First-principles data

compound	symmetry	system	functional	remark	result
wurtzite GaN co-doped with Mg (8.33% of cation sites) and Sn (8.33% of cation sites)	-	cell and ions relaxed to zero stress, single Ga40Mg4Sn4N48 SQS cell	DFT-LDA	not checked against measurements	low-frequency dielectric constant for E ⊥ c, clamped cell 10.15; static dielectric constant parallel to c at constant strain, ε∥^S 11.44
gas-phase dissociative electron attachment e⁻ + AlMe2F → AlMeF + CH3⁻	-	-	B2GP-PLYP-D3(BJ)//ωB97X-D3(BJ)	not checked against measurements	Eth (thermochemical, 0 K) 3.53 eV
bcc Mo(001) / Al-terminated CsCl-type NiAl(001) junction	-	layers listed bottom to top, 4:5 commensurate supercell, up to 0.8% strain, close-packed directions misaligned by 27° between successive crystals	DFT (PBEsol)	the same calculation in r2SCAN missed its lab check; an idealized interface	W_adh, NiAl on Mo 3.70 J/m2
β-Si3N4	P63/m, No. 176	interstitial gold, charge -2, spin 1/2, about Cs symmetry, nucleus: Si with 4 N at 1.69 to 1.75 Å, 3.17 Å from the atom with the most spin, mean of 2 alike	HSE06 hybrid DFT	this charge is never the stable one	integrated spin magnetization in the atom's Voronoi volume 0.014 electrons; s-orbital spin population in the atom's PAW sphere 0.006 electrons; PAW-sphere p spin population of the atom 0.007 electrons; d contribution to the site's PAW-sphere spin magnetisation 0.001 electrons